Calculations on a neutral tin-site vacancy (3-fold site) in Al<sub>2</sub>Ba<sub>3</sub>Sn<sub>3</sub> (P2<sub>1</sub>/m) (32-atom simulation cell) with r²SCAN yield an average nearest-neighbor outward relaxation at the defect site of 0.115 Å and a greatest distance moved by any host atom of 0.507 Å.

With r²SCAN, we obtain for a neutral La vacancy in LaAu2Zn2 (I4/mmm) (25-atom cell) an average nearest-neighbor outward relaxation at the defect site of 0.020 Å and a greatest distance moved by any host atom of 0.066 Å.

With r²SCAN, we obtain for a neutral copper-on-tin antisite (site 1 of 2) in Ag<sub>2</sub>Cu<sub>3</sub>NiSn<sub>2</sub> (Pmm2) (32-atom simulation cell) an average nearest-neighbor outward relaxation at the defect site of -0.104 Å and a greatest distance moved by any host atom of 0.250 Å.

With r²SCAN, we obtain for a neutral cesium-site vacancy in ordered Cs<sub>0.5</sub>Rb<sub>0.5</sub>C (Pnma) (32-atom simulation cell) an average nearest-neighbor outward relaxation at the defect site of 0.294 Å and a greatest distance moved by any host atom of 0.417 Å.

Calculations on a neutral molybdenum-site vacancy in Ir<sub>3</sub>Mo<sub>2</sub>PtW<sub>2</sub> (Pmm2) (32-atom simulation cell) with r²SCAN yield an average nearest-neighbor outward relaxation at the defect site of -0.022 Å and a greatest distance moved by any host atom of 0.088 Å.

Calculations on a neutral silicon-on-carbon antisite (site 2 of 3) in C<sub>3</sub>Si<sub>5</sub> (P3m1) (32-atom simulation cell) with r²SCAN yield an average nearest-neighbor outward relaxation at the defect site of 0.269 Å and a greatest distance moved by any host atom of 0.648 Å.

With r²SCAN, we obtain for a neutral selenium-site vacancy (6-fold site) in La<sub>3</sub>ScSe<sub>8</sub>Sr<sub>3</sub> (R-3m) (30-atom simulation cell) an average nearest-neighbor outward relaxation at the defect site of -0.031 Å and a greatest distance moved by any host atom of 0.041 Å.

Calculations on a neutral copper-site vacancy in CuPd (R-3m) (32-atom simulation cell) with r²SCAN yield an average nearest-neighbor outward relaxation at the defect site of -0.006 Å and a greatest distance moved by any host atom of 0.036 Å.

With r²SCAN, we obtain for a neutral zinc-on-tellurium antisite (site 2 of 3) in HgS<sub>3</sub>Te<sub>3</sub>Zn<sub>5</sub> (P3m1) (36-atom simulation cell) an average nearest-neighbor outward relaxation at the defect site of -0.121 Å and a greatest distance moved by any host atom of 0.195 Å.

With r²SCAN, we obtain for a neutral magnesium-site vacancy in Ga<sub>5</sub>HfMg<sub>2</sub> (P-1) (32-atom simulation cell) an average nearest-neighbor outward relaxation at the defect site of -0.090 Å and a greatest distance moved by any host atom of 0.343 Å.

Calculations on a neutral Sc vacancy in orthorhombic ScMnAlS4 (Imma) (28-atom cell) with r²SCAN yield an average nearest-neighbor outward relaxation at the defect site of -0.020 Å and a greatest distance moved by any host atom of 0.245 Å.

Calculations on a neutral zinc-site vacancy (site 2 of 3) in Cd<sub>4</sub>MgO<sub>8</sub>Zn<sub>3</sub> (P3m1) (48-atom simulation cell) with r²SCAN yield an average nearest-neighbor outward relaxation at the defect site of 0.451 Å and a greatest distance moved by any host atom of 0.457 Å.